Compound & Symmetry & Case & Method & Remark & Density of states within about 0.2 eV of the Fermi energy [states/eV per atom] \\
\hline
NiSnBi & R-3m & (11-20) surface, 4.2 Å film & GGA-PBEsol & doubtful & 0.397 \\